{"compound": "amorphous InGaZnO4 of low density (4.75 g/cm³)", "system": "O atom (bonded to 1 In, 1 Ga and 1 Zn at 1.84 to 2.09 Å), defect-free, quenched sample 3", "method": "r²SCAN with semicore states", "remark": "such values missed their lab check; a learned potential made the glass", "¹⁷O NMR quadrupolar coupling parameter C_Q [MHz]": 4.62}